With MACE-MPA-0 (machine-learned potential), we obtain for a 2D sheet of monoclinic BiIn3Te6 (P21/m, No. 11) (1 layer) (remark: doubtful: it includes the strain energy of another functional's geometry) a formation energy of -0.24 eV per atom.

Calculations on a neutral tellurium-on-selenium antisite (TeSe) (site 2 of 3) in triclinic ordered Pb2SnSe1.5Te1.5 (P1, No. 1) (24-atom cell, from the pure elements) with HSE (remark: doubtful: it includes the strain energy of another functional's geometry) yield a formation energy of 0.38 eV.

Calculations on the (110) face of cubic Bi2Ni (Pa-3, No. 205) (9.2 Å film) with r²SCAN+rVV10 yield a density of states within about 0.2 eV of the Fermi level of 0.518 states/eV per atom.

Calculations on cobalt-site silver (AgCo) in tetragonal BCo2 (I4/mcm, No. 140) (1 in 16) with PET-OMat-S (machine-learned potential) yield a substitution energy of 2.42 eV.